Calculated properties

- Co2Ni7 intermetallic (P-31m, #162): r2SCAN meta-GGA ε2 at 3 eV excluding the intraband (Drude) term 12, ε2 at 5 eV excluding the intraband (Drude) term 3.8
- Ti3NbAl3 intermetallic (P6_3/m, #176): r2SCAN meta-GGA K0 131 GPa
- LaOBr (P4/nmm): r2SCAN shifted to the HSE06 gap refractive index in the long-wavelength limit 2.02, high-frequency dielectric constant ε∞ 4.08, optical constant n at 589 nm 2.06, double refraction at long wavelengths 0.047, Δn at 589 nm 0.049, Abbe number (νd) 36; vs experiment: LaOBr (tetragonal, P4/nmm): refractive index = 2 (Tb- or Tm-doped phosphor)
- C10H6BrN3S (P-1, #2): r2SCAN+rVV10 energy above the ground-state hull 370 meV atom⁻¹, energy of cohesion 5.10 eV atom⁻¹, ρ_calc 1.90 g/cm^3
- sodium strontium niobium oxide NaSr3NbO6 (R-3c, #167): r2SCAN meta-GGA shear modulus of elasticity 57.0 GPa, tensile modulus 144 GPa, Poisson ratio 0.26, ρ_calc 4.93 g/cm^3, inverse volume compressibility 101 GPa, universal anisotropy factor AU 0.08
- cobalt platinum tin oxide CoPtSnO6 (P4_2nm, #102): HSE06 hybrid DFT calculated electronic band gap 0.78 eV
- Hf2NiPt intermetallic (Amm2, #38): r2SCAN meta-GGA plasma energy ħω_p 3.94 eV, vF,rms 4.61 ×10⁵ m/s, interconnect figure of merit ρλ 15.3 ×10⁻¹⁶ Ω m², lowest plasma frequency ωp 3.56 eV, maximum plasma energy ħω_p 4.56 eV, ρλ product along the best axis 11.9 ×10⁻¹⁶ Ω m²
- Rb2Hf(PO4)2 (P-3, #147): r2SCAN meta-GGA atomisation energy per atom including spin-orbit effects 5.68 eV atom⁻¹
- KAg2NbBr8 (P-1): r2SCAN+rVV10 energy above the ground-state hull 61 meV atom⁻¹, energy of cohesion 3.08 eV atom⁻¹, ρ_calc 4.50 g/cm^3
- Y5RhPd4 intermetallic (P4/mmm, #123): r2SCAN meta-GGA Y 4d PDOS per atom integrated over occupied states 2.0, occupied Y 4d band center relative to the Fermi level -2.49 eV, Rh 4d PDOS per atom integrated over occupied states 8.4, occupied Rh 4d band center relative to the Fermi level -2.44 eV, Pd 4d PDOS per atom integrated over occupied states 9.3, occupied Pd 4d band center relative to the Fermi level -3.46 eV
- YZnB5O10 (P21/c): HSE06 hybrid DFT calculated electronic band gap 7.27 eV
- Zr3Ti2Co4 intermetallic (C2/m, #12): r2SCAN meta-GGA volume 15.9 A^3/atom
- CsCrP2Se3S4 (C2): r2SCAN+rVV10 CBM effective mass 4.50 m_e
- silver bismuth tin sulfide AgBiSnS3 (P2_1/m, #11): r2SCAN+rVV10 me* at 3° from [10−1] 0.24 m_e, electron effective mass me* along the b direction 0.43 m_e, me* at 5° from [101] 0.77 m_e
- Sc8CN3S3 (R-3m): r2SCAN meta-GGA volume 15.1 A^3/atom
- barium lead fluoride Ba3PbF8 (I4/mmm, #139): r2SCAN meta-GGA CBM effective mass 1.40 m_e